Task: estimate the r2SCAN result for HgZnGe2Bi4 in I-4.
Answer: formation energy 0.17 eV atom⁻¹

Q: What does PET-MAD-S 1.6 (machine-learned potential) give for tetragonal Al3CuPd4 in P4/mmm?
A: The formation energy is -0.76 eV atom⁻¹.